{"compound": "BaLa₂SnO₆(001) surface", "space_group": "P2₁/c", "system": "t_film = 13.1 Å", "method": "DFT (PBEsol)", "computed energy band gap [eV]": 2.7}
{"compound": "TaMo", "space_group": "C2/m", "method": "HSE06 hybrid DFT", "computed energy band gap [eV]": 0.0}
{"compound": "BaYPt2P2", "space_group": "P-3m1", "system": "(11-20) surface, 10.3 Å film", "method": "HSE06 hybrid DFT", "computed energy band gap [eV]": 0.0}
{"compound": "CuInSTe", "space_group": "Cc", "method": "HSE03", "computed energy band gap [eV]": 0.9}
{"compound": "Sc4SbTe3", "space_group": "I4/mmm", "system": "(100) surface, 8.7 Å film", "method": "HISS", "computed energy band gap [eV]": 0.0}
{"compound": "MgSc₂Ir", "system": "thin film exposing the (110) face, thickness ≈ 9 Å, indices referred to the ordered cell, Co substituted for the outermost Ir", "method": "HISS", "computed energy band gap [eV]": 0.0}
{"compound": "CaBiTe₂Br", "space_group": "C2/m", "method": "HSE06 hybrid DFT", "computed energy band gap [eV]": 1.9}
{"compound": "RbNa₂TaSe₄(100) surface", "space_group": "I-42m", "system": "t_film = 7.5 Å", "method": "HSE06 hybrid DFT", "computed energy band gap [eV]": 3.1}
{"compound": "Mn2Bi3", "system": "(0001) film, about 9 Å thick, with Ti for the outermost Mn", "method": "DFT (PBEsol)", "computed energy band gap [eV]": 0.0}
{"compound": "CuIrPt₂Ni₄Al₈", "space_group": "C2/m", "method": "DFT (PBEsol)", "computed energy band gap [eV]": 0.0}
{"compound": "Ba₄Mg₅Y", "system": "thin film exposing the (110) face, thickness ≈ 12 Å, indices referred to the ordered cell, Ca substituted for the outermost Ba", "method": "HSE06 hybrid DFT", "computed energy band gap [eV]": 0.0}
{"compound": "FeCoPt", "space_group": "I4mm", "method": "HSEsol", "computed energy band gap [eV]": 0.0}